Simulation summary

[r2SCAN + T-matrix and Boltzmann transport] zinc-blende InP [F-43m], interstitial Al, charge +2, 1 unpaired electron, no free-carrier scattering, 1e20 defects/cm³ (remark: this method missed its lab check on dopants that give free carriers; the defect's scattering is probably a little low; leaves out scattering by the defect's spin or reorientation): mode-averaged phonon-defect scattering rate at ν = 0.5 THz = 0.015 ns⁻¹, mode-averaged phonon-defect scattering rate at ν = 1 THz = 0.70 ns⁻¹, mode-averaged phonon-defect scattering rate at ν = 1.5 THz = 23 ns⁻¹, mode-averaged phonon-defect scattering rate at ν = 2 THz = 74 ns⁻¹, mode-averaged phonon-defect scattering rate at ν = 3 THz = 89 ns⁻¹
[r2SCAN + T-matrix and Boltzmann transport] 3C-SiC [F-43m], Y on Si's site, charge +1, 2 unpaired electrons, no free-carrier scattering, 1e20 defects/cm³ (remark: this method missed its lab check on dopants that give free carriers; the defect's scattering is probably a little low; leaves out scattering by the defect's spin or reorientation): mode-averaged phonon-defect scattering rate at ν = 2 THz = 3.6 ns⁻¹, mode-averaged phonon-defect scattering rate at ν = 3 THz = 270 ns⁻¹, mode-averaged phonon-defect scattering rate at ν = 4 THz = 520 ns⁻¹, mode-averaged phonon-defect scattering rate at ν = 6 THz = 74 ns⁻¹, mode-averaged phonon-defect scattering rate at ν = 8 THz = 110 ns⁻¹, mode-averaged phonon-defect scattering rate at ν = 12 THz = 100 ns⁻¹
[HSE06 (partly with r2SCAN force constants) + T-matrix and Boltzmann transport] beta-Si3N4 [P63/m], Rh on Si's site, charge +1, no free-carrier scattering, 1e20 defects/cm³ (remark: the same calculation in r2SCAN missed its lab check on dopants that give free carriers; the defect's scattering is probably a little low; this method makes the pure crystal's conductivity far too high): mode-averaged phonon-defect scattering rate at ν = 2 THz = 4.9 ns⁻¹, mode-averaged phonon-defect scattering rate at ν = 3 THz = 220 ns⁻¹, mode-averaged phonon-defect scattering rate at ν = 4 THz = 280 ns⁻¹, mode-averaged phonon-defect scattering rate at ν = 6 THz = 160 ns⁻¹, mode-averaged phonon-defect scattering rate at ν = 8 THz = 160 ns⁻¹, mode-averaged phonon-defect scattering rate at ν = 12 THz = 140 ns⁻¹
[HSE06 (partly with r2SCAN force constants) + T-matrix and Boltzmann transport] B1 magnesium oxide, substitutional palladium on the magnesium site, charge state +2, free-carrier scattering neglected, defect concentration 1 × 10²⁰ cm⁻³ (remark: the same calculation in r2SCAN missed its lab check on dopants that give free carriers; the defect's scattering is probably a little low): mode-averaged phonon-defect scattering rate at ν = 2 THz = 1.0 ns⁻¹, mode-averaged phonon-defect scattering rate at ν = 3 THz = 6.0 ns⁻¹, mode-averaged phonon-defect scattering rate at ν = 4 THz = 28 ns⁻¹, mode-averaged phonon-defect scattering rate at ν = 6 THz = 170 ns⁻¹, mode-averaged phonon-defect scattering rate at ν = 8 THz = 96 ns⁻¹, mode-averaged phonon-defect scattering rate at ν = 12 THz = 160 ns⁻¹
[HSE06 (partly with r2SCAN force constants) + T-matrix and Boltzmann transport] bixbyite indium oxide, substitutional scandium on the indium site, C2 site of the In sublattice, net charge +2, 1x10^20 defects per cm^3, ignoring scattering by free electrons and holes (remark: the same calculation in r2SCAN missed its lab check on dopants that give free carriers; the defect's scattering is probably a little low): mode-averaged phonon-defect scattering rate at ν = 0.5 THz = 0.037 ns⁻¹, mode-averaged phonon-defect scattering rate at ν = 1 THz = 0.56 ns⁻¹, mode-averaged phonon-defect scattering rate at ν = 1.5 THz = 2.7 ns⁻¹, mode-averaged phonon-defect scattering rate at ν = 2 THz = 8.5 ns⁻¹, mode-averaged phonon-defect scattering rate at ν = 3 THz = 73 ns⁻¹, mode-averaged phonon-defect scattering rate at ν = 4 THz = 82 ns⁻¹
[HSE06 (partly with r2SCAN force constants) + T-matrix and Boltzmann transport] beta-Ga2O3 [C2/m], Au on Ga's site, octahedral Ga site, neutral, 1e20 defects/cm³ (remark: the same calculation in r2SCAN missed its lab check; the longest shear waves are probably too slow): mode-averaged phonon-defect scattering rate at ν = 1 THz = 0.54 ns⁻¹
[HSE06 (partly with r2SCAN force constants) + T-matrix and Boltzmann transport] wurtzite AlN [P63mc], interstitial Ti, charge +2, 2 unpaired electrons, no free-carrier scattering, 1e20 defects/cm³ (remark: the same calculation in r2SCAN missed its lab check on dopants that give free carriers; the defect's scattering is probably a little low; leaves out scattering by the defect's spin or reorientation): mode-averaged phonon-defect scattering rate at ν = 2 THz = 0.86 ns⁻¹, mode-averaged phonon-defect scattering rate at ν = 3 THz = 7.0 ns⁻¹, mode-averaged phonon-defect scattering rate at ν = 4 THz = 82 ns⁻¹, mode-averaged phonon-defect scattering rate at ν = 6 THz = 84 ns⁻¹, mode-averaged phonon-defect scattering rate at ν = 8 THz = 170 ns⁻¹, mode-averaged phonon-defect scattering rate at ν = 12 THz = 220 ns⁻¹
[PBEsol (partly with r2SCAN force constants) + T-matrix and Boltzmann transport] AlSb (aluminum antimonide) [#216], silicon in an interstitial position, charge state +2, free-carrier scattering neglected, defect concentration 1 × 10²⁰ cm⁻³ (remark: the same calculation in r2SCAN missed its lab check on dopants that give free carriers; the defect's scattering is probably a little low): mode-averaged phonon-defect scattering rate at ν = 0.5 THz = 0.064 ns⁻¹, mode-averaged phonon-defect scattering rate at ν = 1 THz = 2.4 ns⁻¹, mode-averaged phonon-defect scattering rate at ν = 1.5 THz = 74 ns⁻¹, mode-averaged phonon-defect scattering rate at ν = 2 THz = 57 ns⁻¹, mode-averaged phonon-defect scattering rate at ν = 3 THz = 110 ns⁻¹
[HSE06 (partly with r2SCAN force constants) + T-matrix and Boltzmann transport] ZnInGaO4 (indium gallium zinc oxide) [#160], substitutional antimony on the zinc site, modeled as ordered, q = +1 defects at 1E20/cm³, no phonon scattering by electrons or holes (remark: the same calculation in r2SCAN missed its lab check on dopants that give free carriers; the defect's scattering is probably a little low; the real, disordered material conducts heat much less well): mode-averaged phonon-defect scattering rate at ν = 0.5 THz = 0.89 ns⁻¹, mode-averaged phonon-defect scattering rate at ν = 1 THz = 33 ns⁻¹, mode-averaged phonon-defect scattering rate at ν = 2 THz = 170 ns⁻¹
[r2SCAN + T-matrix and Boltzmann transport] B4 zinc oxide, substitutional vanadium on the zinc site, defect charge +1, spin moment 2 μB, concentration 1·10²⁰ cm⁻³, neglecting scattering by free electrons and holes (remark: this method missed its lab check on dopants that give free carriers; the defect's scattering is probably a little low; leaves out scattering by the defect's spin or reorientation; the longest shear waves are probably too slow): mode-averaged phonon-defect scattering rate at ν = 0.5 THz = 0.016 ns⁻¹, mode-averaged phonon-defect scattering rate at ν = 1 THz = 0.16 ns⁻¹
[PBEsol (partly with r2SCAN force constants) + T-matrix and Boltzmann transport] zinc-blende ZnSe [F-43m], Sb on Se's site, charge -1, no free-carrier scattering, 1e20 defects/cm³ (remark: the same calculation in r2SCAN missed its lab check on dopants that give free carriers; the defect's scattering is probably a little low; the change in the bonds probably reaches beyond the atoms calculated): mode-averaged phonon-defect scattering rate at ν = 0.5 THz = 0.026 ns⁻¹, mode-averaged phonon-defect scattering rate at ν = 1 THz = 0.77 ns⁻¹, mode-averaged phonon-defect scattering rate at ν = 1.5 THz = 21 ns⁻¹, mode-averaged phonon-defect scattering rate at ν = 2 THz = 47 ns⁻¹, mode-averaged phonon-defect scattering rate at ν = 3 THz = 18 ns⁻¹